## N vacancy with added F near the interface of Si3N4 on the polar faces of Al0.25Ga0.75N, 1.2 Å inside a-Si3N4, from interface 1, the metal face (0001) of Al0.25Ga0.75N against Si3N4
TASK results
remark: one site in one model; a metastable level in HSE06; the same calculation in HSE06 missed its lab check
E_t − E_v (+2/+1), Al0.25Ga0.75N: 2.59 eV
E_t − E_v (+1/0), Al0.25Ga0.75N: 1.80 eV

## V_Al near the Al2O3/Al0.25Ga0.75N(0001) interface, 6.0 Å into the Al0.25Ga0.75N from interface 1 (Ga-face (0001) Al0.25Ga0.75N against Al2O3), site bonded to 4 N
TASK results
remark: one site in one model; the defect moves or rebonds away from this site; the same calculation in HSE06 missed its lab check
E_t − E_v (+3/0), Al0.25Ga0.75N: 0.38 eV